Simulation summary

Crystal  Space group  Case  Functional  Remark  Result
alpha-arsenic telluride  C2/m  Pt at an interstitial site, using elemental reference phases for the atomic chemical potentials  rev-vdW-DF2 with HSE06 band edges  a lower state may be missing; not checked against measurements  formation energy with Fermi level in mid gap 0.27 eV; most stable charge with Fermi level in mid gap 0.00 e
the reaction CH3CH(CH3)OH* → CH3CH(CH2)OH* + H* on Ru(0001) precovered with 5.9 CH3 per nm²  -  1.02 nm² cell  optB88-vdW//rev-vdW-DF2  the same calculation in rev-vdW-DF2 missed its lab check on clean surfaces' barriers; any barrier to entering the layer is left out  energy of the transition state relative to the gas-phase reactant 0.09 eV
zinc-blende indium phosphide  -  O–Be defect pair (O_P–Be_In), most stable geometry for each charge state  DD-r²SCAN  -  transition level above valence band (+2/0) 0.13 eV; pressure coefficient of the transition level's height above the valence band (+2/0) -145 meV/GPa; pressure coefficient of the transition level's depth below the conduction band (+2/0) 232 meV/GPa
amorphous HfO2 with 6.7 OH per nm², then modified (OH replaced by Br: 6.7 per nm²)  -  recoil ejection of HfBr3 from the surface, kick along the outward normal to the group HfBr3 as a whole with ligands that it shared with its neighbours, which has 2 Hf-O and 1 Br-Hf bonds to the surface and whose Hf lies 2.07 Å below the highest atom, 1.19 nm² cell at 0 K  r²SCAN molecular dynamics  not checked against measurements; it probably comes clear as an ion, and the cost of making it neutral is counted; a learned potential made the glass  outward kinetic energy left to the HfBr3O once it has escaped (estimated after a recoil of 10.58 eV) 0.27 eV
adsorbed niobium cluster of 4 atoms on clean TaC(100)  -  lowest-energy 3D or upright configuration  r²SCAN+rVV10  the program warned about an electronic state  shortest Nb-Nb distance within the cluster 2.59 Å; shortest distance to a surface C atom 2.07 Å; net Bader charge on the cluster 1.10 e; net Hirshfeld spin moment on the cluster 2.4 μB; adhesion energy against the free cluster frozen in this shape (positive if bound) 9.11 eV
amorphous Ga-Zn mixed oxide with a molar Ga-to-Zn ratio of 2:1  -  O atom (bonded to 3 Ga; 3.61 Å from the defect) at an O vacancy (charge +2; the missing O was bonded to 2 Ga and 1 Zn; nearest metals Zn at 2.2 Å, Ga at 2.7 Å, Ga at 3.3 Å, Ga at 3.5 Å and Zn at 3.5 Å)  r2SCAN meta-GGA  not checked against measurements; a learned potential made the glass; without the cell's charged background, about 0.2 eV higher per unit of positive charge; with the core hole its sign may differ  initial-state O 1s binding-energy shift (relative to its element's mean in the defect-free film) 0.35 eV; initial-state O 1s binding-energy shift (relative to the same atom without the defect) 0.27 eV
the reaction Ti(CH3)Cp2* → Ti(CH3)(Cp)* + (Cp)* on Si/Ti-terminated C54-TiSi2(131) (axes a < b < c)  -  -  harmonic transition-state theory on RPBE//rev-vdW-DF2  an adsorbate's ring lies on the surface, and has nearly left its metal  log10 of the forward rate constant in s⁻¹ (200 °C) 12.0; log10 of the forward rate constant in s⁻¹ (300 °C) 12.2; log10 of the forward rate constant in s⁻¹ (400 °C) 12.3
rhodium aluminide  Pm-3m  vacancy-mediated Fe diffusion, substitutional on the Rh site, paired with a Rh vacancy, chemical potentials limited by the elemental phases or spontaneous vacancy formation, competing compounds neglected  PBEsol on r²SCAN geometries  the same calculation in r2SCAN missed its lab check; an upper bound; diffusion in real samples may be far faster  activation energy of diffusion with equilibrium vacancies (Rh-rich) 5.92 eV; activation energy of diffusion with equilibrium vacancies (Al-rich) 3.99 eV
vapor-phase ligand metathesis of InCl3 with SiF4 giving InCl2F and SiClF3  -  -  ωB97X-D3(BJ)  -  In-Cl distance (reacting bond in the first reactant) 2.28 Å; In-Cl Mayer bond order (reacting bond in the first reactant) 1.06; Hirshfeld charge on the In in the first reactant 0.67 e; Si-F distance (reacting bond in the second reactant) 1.57 Å; Si-F Mayer bond order (reacting bond in the second reactant) 1.20; Hirshfeld charge on the Si in the second reactant 0.69 e
(0001) surface of AlN with three fluorine atoms for every four outermost aluminum atoms  -  surface Al atom (bonded to 3 N; 2.1 Å below the adsorbate-free surface's top heavy atom) beside reacted InMe3 (split into C2H6In (on Al and F) and CH3 (on Al)), adsorbed at an areal density of 1.00/nm²  r²SCAN ΔSCF on r²SCAN+rVV10 geometries  its lab check passed, but had no case like this; the slab has an unscreened polarization field; the slab's own field lowers the top's lines by roughly 0.55 eV against the substrate's; its calibration, in a metal, may not carry over; other products may be lower  core-level Al 2p3/2 binding energy (from the vacuum level of the adsorbate-free surface, calibrated to one measured line) 80.66 eV
splitting of surface-bound CH3CH(CH3)OH into surface-bound CH3CH(CH3)O and one hydrogen adatom on rhodium (111) precovered with methylcyclopentadienyl at an areal density of 1.9 nm⁻²  -  A = 1.57 nm²  r²SCAN+rVV10//rev-vdW-DF2  the same calculation in rev-vdW-DF2 missed its lab check on clean surfaces' barriers; the slab's lower magnetic state isn't used; it binds differently on the clean surface; the clean surface's cell may differ in width  energy of the transition state less that on the clean surface, both relative to the gas -0.02 eV
α-cristobalite SiO2(101) surface with 4.9 OCH3 groups per nm²  -  O atom (in OH; bonded to H, and to C of the surface; accepting an H bond from O, donating an H bond to O) of reacted H2O (split into CH4O (with CH3 from the slab, with no bond to the surface) and H (on O)), adsorbed at an areal density of 0.61/nm²  PBEsol ΔSCF on r²SCAN+rVV10 geometries  its lab check passed, but had no case like this; other products may be lower  core-level O 1s binding energy (from the vacuum level of the adsorbate-free surface, calibrated to one measured line) 537.75 eV; core-level O 1s binding-energy shift (relative to the substrate's own line) 0.88 eV
zinc sulfide  F-43m  under [100] uniaxial tensile stress  HSE06 on r²SCAN geometries  the same calculation in r2SCAN missed its lab check; in r2SCAN an instability sets in before the peak  ideal tensile strength (estimated at r2SCAN's peak strain) 32.4 GPa
adsorbate-free Ir(111)  -  band of the antisymmetric C-H stretch of CH2 bonded to C and Zn (mixed with the antisymmetric C-H stretch of CH3 bonded to C; one mode per cell) at the reacting site after the step ZnEt2 → ZnEt* + Et*, simulation cell of 1.0 nm²  rev-vdW-DF2  such values missed their lab check in r2SCAN+rVV10; the product may have lower forms  harmonic wavenumber 2999 cm-1
purple plague  Fm-3m  substitutional Pt on the Al site, chemical-potential range limited by precipitation of the pure elements or by vacancies forming spontaneously, without other compounds as competing phases  RPBE on r²SCAN geometries  not checked against measurements  solution energy (Au-rich, Pt from bulk Pt) -0.31 eV; solution energy (Al-rich, Pt from bulk Pt) 0.31 eV
bixbyite indium oxide  -  substitutional Os on the In site, charge +1, spin 1, on the In site with 6 O at a mean 2.18 Å, about Ci symmetry, nucleus: In with 6 O at 2.13 to 2.24 Å, 3.36 Å from the atom with the most spin, mean of 2 alike  DD-PBE0 on HSE06 geometries  rough, as it's sensitive to the k-mesh; the isotropic part lacks core polarization  isotropic ¹¹⁵In hyperfine coupling a -6.13 MHz; axial ¹¹⁵In hyperfine coupling b (A∥ = a + 2b) 0.66 MHz
α-alumina  R-3c  Mg–La defect pair (Mg_Al–La_Al), charge 0, spin 1/2, about C1 symmetry, nucleus: Mg with 6 O at 1.89 to 2.27 Å, part of the defect, 2.27 Å from the atom with the most spin  PBEsol on HSE06 geometries  the isotropic part lacks core polarization  isotropic ²⁵Mg hyperfine coupling a 1.79 MHz; axial ²⁵Mg hyperfine coupling b (A∥ = a + 2b) 0.15 MHz
HCOOH* + O* → HCOO* + OH* on Mo(110) predosed to 6.2 O per nm²  -  A = 1.12 nm²  harmonic transition-state theory on RPBE//rev-vdW-DF2  the layer rearranges into a higher form than its reference, and a lower one may exist  log10 of the forward rate constant in s⁻¹ (200 °C, per site at unit coverages) 11.6; log10 of the forward rate constant in s⁻¹ (300 °C, per site at unit coverages) 11.8; log10 of the forward rate constant in s⁻¹ (400 °C, per site at unit coverages) 12.0
interstitial gallium near the interface between amorphous Al2O3 and the underlying amorphous InGaZn4O7  -  host a-Al2O3, depth from interface 2: 4.6 Å, bonded neighbors: 4 O at q = +3, 1 O at q = +1  HISS  one site in one model; includes a wider rearrangement of the stack; the defect moves or rebonds away from this site; not converged with the cell's size; its depth differs with its charge; the same calculation in HSE06 missed its lab check  effective correlation energy U (charge +2) -3.02 eV
OH⁻ cleavage of the Si-O bond in SiH2(GeH3)-OH, a cluster model of SiGe, in aqueous solution  -  3 additional explicit water molecules, 1 M etchant, associative mechanism  r²SCAN-D4/SMD//B3LYP-D4  this method missed its lab check; the change with temperature is unreliable  log10 of the Eyring rate per bond in s⁻¹ (80 °C, 1 mol/L of etchant) 4.6
Sn at the Rh(111)/β-Si3N4(0001) coincidence interface  -  solute occupying an Rh site 0.8 Å from the interface plane, one per 1.56 nm², surface cells matched 25:3, rotated by 30°, Si3N4 strained 2% and 2%  r2SCAN meta-GGA  not checked against measurements; an idealized interface, with no sites tried inside the Si3N4  segregation energy from a substitutional site in bulk Rh (negative if bound) -0.23 eV
Si(NH2)(OH)2-NHSiH3 (silicon nitride cluster model) + H2O at the first intermediate of NH3-assisted Si-N cleavage in aqueous solution  -  3 further explicit waters, etchant at 1 mol/L, associative path; at this point: adduct  B3LYP-D4/C-PCM  -  Si-N distance (bond to the leaving group) 1.743 Å
beta-Ga2O3  C2/m  N on O's site next to Ti on Ga's site, charge 0, on the O site with 3 Ga at 1.84 to 1.94 Å and the Ga site with 6 O at 1.94 to 2.07 Å  r2SCAN meta-GGA  -  Bader charge of Ga (one atom 3.2 Å from the defect's centre) 2.00 e; Bader charge of Ga (mean over 2 atoms 3.3 Å from the defect's centre) 1.91 e; Bader charge of O (mean over 2 atoms 3.6 Å from the defect's centre) -1.30 e; Bader charge of O (mean over 2 atoms 3.7 Å from the defect's centre) -1.31 e
amorphous Ga-Zn mixed oxide with a molar Ga-to-Zn ratio of 1:1  -  Ga atom (bonded to 4 O; 2.92 Å from the defect) at interstitial H (charge +1; as a hydroxyl; nearest metals Zn at 2.3 Å, Ga at 2.6 Å, Ga at 2.6 Å, Zn at 2.6 Å and Zn at 2.7 Å)  r2SCAN meta-GGA  not checked against measurements; a learned potential made the glass; without the cell's charged background, about 0.2 eV higher per unit of positive charge; with the core hole its sign may differ  initial-state Ga 1s binding-energy shift (relative to its element's mean in the defect-free film) 0.24 eV; initial-state Ga 1s binding-energy shift (relative to the same atom without the defect) 0.18 eV
the aqueous half-reaction [TiCl3(OH)(H2O)2] + e⁻ ⇌ [TiCl3(OH)(H2O)2]⁻  -  -  r²SCAN-D4/SMD//B3LYP-D4 with no outer waters and a literature proton hydration energy  the same calculation in ωB97M-V/SMD missed its lab check; the method's mean absolute error on like measurements is 0.26 V  standard reduction potential vs SHE -0.46 V
amorphous Ga-Zn mixed oxide with a molar Ga-to-Zn ratio of 1:5  -  Zn atom (bonded to 4 O; 2.63 Å from the defect) at interstitial H (charge +1; as a hydroxyl; nearest metals Zn at 2.4 Å, Zn at 2.5 Å, Zn at 2.5 Å, Zn at 2.6 Å and Zn at 2.6 Å)  LAK on r²SCAN geometries  such values missed their lab check; a learned potential made the glass  quadrupole coupling C_Q of ⁶⁷Zn 17.9 MHz
amorphous oxide with a metal composition of In:Ga:Zn = 1:3:6  -  O atom (bonded to 1 In, 1 Ga and 1 Zn; 3.83 Å from the defect) at an O vacancy holding one H (charge -1; as H on metal; the missing O was bonded to 3 In and 1 Zn; nearest metals In at 2.1 Å, Zn at 2.3 Å, In at 2.4 Å, In at 2.4 Å and In at 3.1 Å)  r2SCAN meta-GGA  not checked against measurements; a learned potential made the glass; it may ionize in a larger cell; metals trap two of the electrons, and in HSE06 such forms are almost never as stable as charge +1; without the cell's charged background, about 0.2 eV higher per unit of positive charge; with the core hole its sign may differ  initial-state O 1s binding-energy shift (relative to its element's mean in the defect-free film) 0.18 eV; initial-state O 1s binding-energy shift (relative to the same atom without the defect) -0.07 eV
GaAs(110) clean surface  -  reaction TiCl4 → TiCl3* + Cl* (dissociative adsorption), surface supercell of 1.35 nm²  RPBE//r²SCAN+rVV10  r2SCAN+rVV10 missed its lab check on barriers  activation barrier (from the adsorbed state) 0.07 eV; transition-state energy (relative to the separated reactants) 0.49 eV; reverse barrier 0.14 eV; overall barrier (largest rise from any state to a later one) 0.49 eV
zinc-blende cadmium telluride  -  H–vacancy defect pair (H_i–V_Cd), charge +1, Cs symmetry, local vibrational mode: the 3rd highest of 3 found about its light atoms, a bend or wag of H across its bond to Te  r2SCAN meta-GGA  -  harmonic wavenumber 379 cm-1; harmonic wavenumber (64-site cell, one k-point) 387 cm-1; harmonic wavenumber (D in place of the defect's H) 272 cm-1
Co_W substitutional defect at the coincidence-site interface of tetragonal-phase WSi2(110) and Ti-terminated TiN(111)  -  Γ = 1/0.71 atoms/nm², 4:9 interface supercell, twisted by 0.2°, TiN lattice strained 1.2% and 0.4%  r2SCAN meta-GGA  this method missed its lab check; an idealized interface, with no sites tried inside the TiN; the conductor would break within itself first  Rice-Wang change in the work of separation per solute atom (negative if embrittling) (solute on the TiN fracture surface) 2.21 eV; change in the work of separation per area (solute on the TiN fracture surface) 0.50 J/m²
amorphous In-Ga-Zn oxide (In:Ga:Zn = 5:1:6)  -  In atom (bonded to 6 O at 2.12 to 2.26 Å), defect-free, quenched sample 7  HSE06 on r²SCAN geometries  such values missed their lab check, which had only other elements; a learned potential made the glass  quadrupole coupling C_Q of ¹¹⁵In -128 MHz
alpha-calcium fluoride  -  F vacancy, total magnetization (μB): 1 for q = 0, 0 for q = -1  HISS  -  mass-weighted displacement ΔQ between the charge states (0/-1) 2.14 amu^½ Å; largest displacement of an atom between the charge states (0/-1) 0.13 Å